| Formula | Symmetry | Functional | Remark | Bulk/shear modulus ratio | Longitudinal sound velocity v_L [km/s] | Shear wave velocity [km/s] | Debye-averaged speed of sound [km/s] | Debye temperature T_D [K] | Minimum lattice thermal conductivity κ_min [W/(m·K)] |
|---|---|---|---|---|---|---|---|---|---|
| C10H24CdCl2N4S2 | P-1 | r2SCAN+rVV10 | - | 2.82 | 3.71 | 1.82 | 2.05 | 281 | 0.87 |
| O7 Sc2 Ti2 | C2/m | r2SCAN | - | 2.85 | 7.93 | 3.88 | 4.36 | 550 | 1.6 |
| Ba3 Ga1 O9 Sn2 | P-3m1 | r2SCAN | metallic, and in good metals electrons carry most of the heat | 1.91 | 6.08 | 3.38 | 3.76 | 468 | 1.2 |
| Bi1 Cs1 S4 Si1 | P21/c | r2SCAN+rVV10 | - | 1.77 | 2.96 | 1.68 | 1.87 | 183 | 0.38 |
| C1 La2 Mn1 Mo1 Si2 | Cm | r2SCAN | metallic, and in good metals electrons carry most of the heat | 1.61 | 4.68 | 2.73 | 3.03 | 333 | 0.77 |
| C9H10N4O3 | P-1 | r2SCAN+rVV10 | - | 2.31 | 3.68 | 1.93 | 2.15 | 304 | 0.94 |
| Mo1 O6 Sr3 | P21/c | r2SCAN | - | 2.23 | 6.00 | 3.18 | 3.55 | 432 | 1.1 |
| Al2 Ga5 | P4/mbm | r2SCAN | metallic, and in good metals electrons carry most of the heat | 4.00 | 3.97 | 1.72 | 1.94 | 223 | 0.61 |